compound & space group & case & lab value & theory & remark & theoretical VBM–CBM gap [eV] \\
\hline
InAl3As4 & Amm2 & - & - & DFT-HSE06 & - & 1.87 \\
HfPdCuIn & #216 & (110) plane strained biaxially by +1.5% & - & DFT-HSE06 & - & 0.00 \\
Rh$_3$Cu$_2$In & #123 & fixed Rh$_3$Zn$_2$In cell & - & HSE12s & - & 0.00 \\
Na2YAuI5Br & P1 & - & - & DFT-HSE06 & - & 3.53 \\
TaTiGe$_2$Si$_2$ & #5 & fixed ZrTiGe$_2$Si$_2$ cell & - & DFT-HSE06 & - & 0.00 \\
Pd$_7$Cd & #225 & +2.4% [110] uniaxial strain & - & HISS & doubtful & 0.00 \\
ordered Ge$_{0.5}$Si$_{0.5}$O$_2$ & #65 & +4.5% shear deformation between [001] and [100] & - & rMGGAC & - & 4.18 \\
alpha-BFO & - & - & - & DFT (LDA) & - & 1.00 \\
Ti$_2$RhPtGa$_2$ & #187 & - & - & LDA (VWN) & - & 0.00 \\
Ti$_3$S$_5$Se & #146 & - & - & HSE06+D3(BJ) & - & 0.25 \\
ordered Cd$_{0.4}$Zn$_{0.6}$Te & #160 & - & Cd0.4Zn0.6Te (alloy, zinc blende, F-43m): optical gap 1.7 eV (film, direct; thermally evaporated, annealed at 400 C in Ar, UV-VIS-NIR spectroscopy) & DFT (LDA) & - & 0.57 \\
Y3SeS2 & P-3m1 & - & - & DFT-HSE06 & - & 0.00 \\